{"compound": "Au2S", "space_group": "P4/nmm", "method": "r²SCAN+rVV10", "volume-specific absorption cross-section σ_abs/V of a small sphere in H₂O (400–700 nm) [μm²/μm³]": 7.4, "volume-specific absorption cross-section σ_abs/V of a small sphere in H₂O (700–1350 nm) [μm²/μm³]": 2.1}
{"compound": "orthorhombic In2RuSc5", "space_group": "Pbam", "method": "r2SCAN", "volume-specific absorption cross-section σ_abs/V of a small sphere in H₂O (400–700 nm) [μm²/μm³]": 16, "volume-specific absorption cross-section σ_abs/V of a small sphere in H₂O (700–1350 nm) [μm²/μm³]": 5.2}
{"compound": "orthorhombic Ag4Al9Sc11", "space_group": "Cmmm", "method": "r2SCAN", "volume-specific absorption cross-section σ_abs/V of a small sphere in H₂O (400–700 nm) [μm²/μm³]": 16, "volume-specific absorption cross-section σ_abs/V of a small sphere in H₂O (700–1350 nm) [μm²/μm³]": 4.6}
{"compound": "rhombohedral BaSb2Sn2", "space_group": "R-3m", "method": "r²SCAN+rVV10", "volume-specific absorption cross-section σ_abs/V of a small sphere in H₂O (400–700 nm) [μm²/μm³]": 7.4, "volume-specific absorption cross-section σ_abs/V of a small sphere in H₂O (700–1350 nm) [μm²/μm³]": 1.7}
{"compound": "tetragonal RhZn3Zr4", "space_group": "P4/mmm", "method": "r2SCAN", "volume-specific absorption cross-section σ_abs/V of a small sphere in H₂O (400–700 nm) [μm²/μm³]": 16, "volume-specific absorption cross-section σ_abs/V of a small sphere in H₂O (700–1350 nm) [μm²/μm³]": 4.5}
{"compound": "tetragonal In5ScZr4", "space_group": "P4/mmm", "method": "r2SCAN", "volume-specific absorption cross-section σ_abs/V of a small sphere in H₂O (400–700 nm) [μm²/μm³]": 14, "volume-specific absorption cross-section σ_abs/V of a small sphere in H₂O (700–1350 nm) [μm²/μm³]": 6.9}
{"compound": "hexagonal AuC2Nb3", "space_group": "P6_3/mmc", "method": "r2SCAN", "volume-specific absorption cross-section σ_abs/V of a small sphere in H₂O (400–700 nm) [μm²/μm³]": 15, "volume-specific absorption cross-section σ_abs/V of a small sphere in H₂O (700–1350 nm) [μm²/μm³]": 4.1}
{"compound": "hexagonal pentatitanium trisilicide (Ti5Si3)", "space_group": "P6_3/mcm", "method": "r2SCAN", "volume-specific absorption cross-section σ_abs/V of a small sphere in H₂O (400–700 nm) [μm²/μm³]": 16, "volume-specific absorption cross-section σ_abs/V of a small sphere in H₂O (700–1350 nm) [μm²/μm³]": 4.1}